Simulation summary

Formula & Symmetry & Case & Theory & Direction-averaged κ_L (20 nm grains, 300 K, r²SCAN phonon BTE, one element's mass changed) [W/m-K] \\
\hline
SnGeO4 & Cmmm & temperature: 300, grain: 20, mass of: Ge, mass: 118.7 & Boltzmann equation in r²SCAN, with Ge's mass set to 118.7 & 9.95 \\